Fe2AgBr6Cl2 in P-1, triclinic was studied in HSE06, where its calculated direct gap Eg^dir equals 1.10 eV. CeNiSi in I41md was studied in r²SCAN, where its occupation n_5d per Ce atom equals 2.4, its EF-referenced center of mass of the occupied Ce 5d partial DOS equals -2.42 eV, its occupation n_4f per Ce atom equals 1.0, its EF-referenced center of mass of the occupied Ce 4f partial DOS equals -0.61 eV, its occupation n_3d per Ni atom equals 8.8 and its EF-referenced center of mass of the occupied Ni 3d partial DOS equals -2.10 eV. Within r²SCAN, Al3AgCu4 in Pmma, orthorhombic is found to have a distance between the nearest copper and aluminum atoms of 2.54 Å and a distance between the nearest copper and silver atoms of 2.66 Å. PtY2CaO6 in P21/c, monoclinic was studied in r²SCAN, where its conduction-band density-of-states effective mass equals 7.2 m₀, its effective DOS Nc (T = 300 K) equals 4.8e+20 per cm³, its energy distance from the lowest conduction band to the next equals 0.00 eV, its effective hole mass equals 1.8 m₀, its valence band DOS mass equals 1.7 m₀ and its valence-band effective DOS at 300 K equals 5.6e+19 per cm³. Within r²SCAN, SnPbRb2O4 in Pmn21, orthorhombic is found to have a volume of 21.9 Å³ per atom. Within r2SCAN shifted to the HSE06 gap, Ta4Ca5O15 in P-3c1, trigonal is found to have an absorption threshold for vertical transitions at α = 1 μm⁻¹ of 5.38 eV, a calculated absorption onset relative to the band gap of 0.12 eV, an absorption threshold for vertical transitions at α = 10 μm⁻¹ of 5.61 eV, a direct contribution to the absorption coefficient at 589 nm of 0.00 per μm and an ideal solar cell efficiency η (thickness L = 0.5 μm, direct absorption) of 0.0 %. GaInBa2Se5 in Cmc21, orthorhombic was studied in r2SCAN+rVV10, where its E above hull equals 30 meV atom⁻¹, its cohesive energy (E_coh) equals 4.12 eV/atom and its theoretical density equals 5.53 g/cc. Within HSE06, KBaCo2Br8 in P-1 is found to have a max abs(m) in Co atomic spheres of 2.62 μ_B and a max abs(m) in Br atomic spheres of 0.14 μ_B.